HSE gives interstitial O in the Si4O5N2/Si(001) interface region (host a-Si4O5N2, depth from interface 1: 0.1 Å, bonded neighbors: 2 Si at q = 0, 2 Si at q = -2) (remark: one site in one model) a net spin moment (charge state 0) of 0.00 μB, a length of the O atom's shortest bond, to Si (charge state 0) of 1.617 Å and an intrinsic atomic orbital (IAO) charge of the O atom (charge state 0) of -0.91 e. rev-vdW-DF2 on r2SCAN+rVV10 geometries gives one Cl guest atom on free-standing monolayer h-BN containing a four-atom pore (one N site and its three neighbours) with 6 rim O substituents (activated complex for permeation) a net spin moment of 1 μB. HSE predicts that V_Ge near the Al2O3/Ge(001) interface (4-fold Ge-coordinated site in Ge, 3.3 Å away from interface 1, where the upper Ge(001) face meets Al2O3) (remark: one site in one model; the defect moves or rebonds away from this site; its rebonding leaves an atom further out short of a bond; a charge may be bound only by the small cell) has a net spin moment (charge state -1) of 1 μB, a shortest distance across the vacancy, Ge-Ge (charge state -1) of 2.58 Å and a largest Hirshfeld spin of one atom, on Ge (charge state -1) of 0.17 μB. HSE gives interstitial-type O defect near the boundary of non-crystalline ZrO2 on non-crystalline Al2O3 (0.9 Å from interface 1 in a-Al2O3, coordinated by 2 Al and 1 Zr in the +2 charge state and by 3 Al in the -2 charge state) (remark: one site in one model; its depth differs with its charge) a net spin moment (charge state -1) of 1 μB, a length of the O atom's shortest bond, to Al (charge state -1) of 1.817 Å, an intrinsic atomic orbital (IAO) charge of the O atom (charge state -1) of -0.91 e and a largest Hirshfeld spin of one atom, on O (charge state -1) of 0.60 μB. HSE predicts that an ordinary near-interface As–As bond in Al2O3/GaAs(001) (As-terminated substrate) (1.5 Å into the GaAs from interface 2, the lower As-terminated (001) face of GaAs against Al2O3, at a site bonded to 1 Al + 1 As + 2 Ga) (remark: one site in one model) has a net spin moment (charge state 0) of 0.00 μB and a shortest distance across the site, As-As (charge state 0) of 2.45 Å. HSE predicts that B on Si's site with added H near the interface of nitrided SiO2 on 4H-SiC(11-20) (depth 1.9 Å in 4H-SiC, interface 1) (remark: one site in one model) has a net spin moment (charge state +1) of 1 μB and a largest Hirshfeld spin of one atom, on C (charge state +1) of 0.51 μB. HSE gives a Si vacancy near the interface of SiO2 on Si0.75Ge0.25(110) strained to Si (0.8 Å into the Si0.75Ge0.25 from interface 2, at a site bonded to 1 O + 3 Si) (remark: one site in one model) a net spin moment (charge state -1) of 1 μB, a shortest distance across the vacancy, O-Si (charge state -1) of 1.63 Å and a largest Hirshfeld spin of one atom, on Si (charge state -1) of 0.32 μB. HSE gives Hf-site In near the a-HfO2/a-InGaZn4O7 interface (2.6 Å from interface 1 in a-HfO2, coordinated by 7 O) (remark: one site in one model) a net spin moment (charge state +1) of 0.00 μB, a length of the In atom's shortest bond, to O (charge state +1) of 2.100 Å and an intrinsic atomic orbital (IAO) charge of the In atom (charge state +1) of 1.19 e. HSE predicts that V_Si near the Si3N4/Si(001) interface (1.2 Å into the Si from interface 1, at a site bonded to 2 N + 2 Si) (remark: one site in one model; the defect moves or rebonds away from this site; its rebonding leaves an atom further out short of a bond) has a net spin moment (charge state 0) of 0.00 μB and a shortest distance across the vacancy, N-Si (charge state 0) of 1.65 Å. HSE gives P on Si's site with added H near the interface of HfO2 on Si(001) (0.4 Å into the Si from interface 1, the upper (001) face of Si against HfO2) (remark: one site in one model; the passivant doesn't stay bonded at the defect) a net spin moment (charge state +1) of 1 μB and a largest Hirshfeld spin of one atom, on P (charge state +1) of 0.14 μB. HSE gives an Al vacancy with added H near the interface of amorphous Al2O3 on amorphous InGaZnO4 (1.8 Å into the amorphous Al2O3 from interface 1) (remark: one site in one model; the passivant doesn't stay bonded at the defect; its depth differs with its charge) a net spin moment (charge state 0) of 0.00 μB, a length of the H atom's shortest bond, to O (charge state 0) of 1.001 Å and an intrinsic atomic orbital (IAO) charge of the H atom (charge state 0) of 0.39 e. HSE gives interstitial H near the amorphous SiO2/β-Ga2O3(-201) interface (within amorphous SiO2, 1.5 Å off interface 2, attached to 1 O in charge state q = +1, to 1 Ga in charge state q = -1) (remark: one site in one model; the H stays a proton, with its electrons on the stack's own atoms) a net spin moment (charge state 0) of 1 μB, a length of the H atom's shortest bond, to O (charge state 0) of 0.965 Å, an intrinsic atomic orbital (IAO) charge of the H atom (charge state 0) of 0.43 e and a largest Hirshfeld spin of one atom, on Ga (charge state 0) of 0.53 μB. HSE gives a regular O atom (as a self-trapping site) near the interface of amorphous HfO2 on amorphous In3GaZn2O8 (1.3 Å into the amorphous In3GaZn2O8 from interface 1, at a site bonded to 1 Hf + 2 In) (remark: one site in one model) a net spin moment (charge state +1) of 1 μB and a largest Hirshfeld spin of one atom, on O (charge state +1) of 0.56 μB. HSE predicts that an N vacancy near the interface of Si3N4 on GaN(1-100) (2.5 Å into the amorphous Si3N4 from interface 2, at a site bonded to 3 Si) (remark: one site in one model) has a net spin moment (charge state +1) of 0.00 μB and a shortest distance across the vacancy, Si-Si (charge state +1) of 2.45 Å. HSE predicts that interstitial O at the interfaces of SiO2 on both polar surfaces of Al0.25Ga0.75N (2.4 Å into the Al0.25Ga0.75N from interface 2, the N face, (000-1), of Al0.25Ga0.75N against SiO2, bonded to 2 Al + 2 Ga at charge +2, bonded to 2 Al + 1 Ga at charge -2) (remark: one site in one model) has a net spin moment (charge state -1) of 1 μB, a length of the O atom's shortest bond, to Al (charge state -1) of 1.735 Å, an intrinsic atomic orbital (IAO) charge of the O atom (charge state -1) of -0.81 e and a largest Hirshfeld spin of one atom, on N (charge state -1) of 0.69 μB. HSE gives H-decorated O vacancy near the interface of amorphous HfO2 on amorphous Al2O3 (a-Al2O3 side of interface 1, d = 0.1 Å) (remark: one site in one model; the passivant doesn't stay bonded at the defect; the defect moves or rebonds away from this site) a net spin moment (charge state +4) of 1 μB, a length of the H atom's shortest bond, to O (charge state +4) of 0.968 Å, an intrinsic atomic orbital (IAO) charge of the H atom (charge state +4) of 0.40 e and a largest Hirshfeld spin of one atom, on O (charge state +4) of 0.67 μB.